Na2MgGeS4 [Pc] by r2SCAN => ε∞ (r2SCAN) 4.25